{"formula": "Li2CrThN4", "sg": "I-42m, #121", "case": "non-spin-polarized", "xc": "r²SCAN", "volumetric mass density [g/cc]": 6.48, "atomization energy per atom [eV per atom]": 4.99}
{"formula": "IrO3 (iridium trioxide)", "sg": "Im-3, #204", "xc": "r²SCAN", "volumetric mass density [g/cc]": 8.67, "E_compound − E_competing phases [meV atom⁻¹]": 189, "atomization energy per atom [eV per atom]": 4.44, "DOS(E_F) [per eV per atom]": 0.50}
{"formula": "Ba6Pt2Se", "sg": "C2/m", "xc": "r2SCAN+rVV10", "volumetric mass density [g/cc]": 5.14, "E_compound − E_competing phases [meV atom⁻¹]": 73, "atomization energy per atom [eV per atom]": 4.06, "DOS(E_F) [per eV per atom]": 0.73}
{"formula": "Zr6Al4N3", "sg": "Cmcm, #63", "xc": "DFT-LDA", "volumetric mass density [g/cc]": 5.92, "E_compound − E_competing phases [meV atom⁻¹]": 56, "DOS(E_F) [per eV per atom]": 0.34}
{"formula": "Ag2CdSnTe3S", "sg": "Cm, #8", "xc": "r2SCAN+rVV10", "volumetric mass density [g/cc]": 5.83, "E_compound − E_competing phases [meV atom⁻¹]": 53, "atomization energy per atom [eV per atom]": 2.98}
{"formula": "Mg3Ga6As8", "sg": "P-42m, #111", "xc": "r²SCAN", "volumetric mass density [g/cc]": 4.62, "E_compound − E_competing phases [meV atom⁻¹]": 111, "atomization energy per atom [eV per atom]": 3.10}
{"formula": "HP-clinoenstatite magnesium metasilicate", "xc": "r²SCAN", "volumetric mass density [g/cc]": 3.30, "E_compound − E_competing phases [meV atom⁻¹]": 9, "atomization energy per atom [eV per atom]": 6.04, "measured": "MgSiO3 (phase not stated): density 3.19 g/cm³ (monoclinic)"}
{"formula": "Hf2NiRuSb2", "sg": "I-42d", "xc": "r²SCAN", "volumetric mass density [g/cc]": 10.70, "E_compound − E_competing phases [meV atom⁻¹]": -86, "atomization energy per atom [eV per atom]": 5.56}